Simulation summary

- 3C-SiC [F$\bar{4}$3m, #216], tantalum in an interstitial position (Ta$_{\mathrm{i}}$), charge state +3, free-carrier scattering neglected, defect concentration 1 × 10²⁰ cm⁻³: r2SCAN + T-matrix and Boltzmann transport (remark: this method missed its lab check on dopants that give free carriers; the defect's scattering is probably a little low; may not be converged in the phonon mesh) relative reduction in κ$_{ph}$ (300 K) 77 %, extra thermal resistivity at T = 300 K 6.8 m K/kW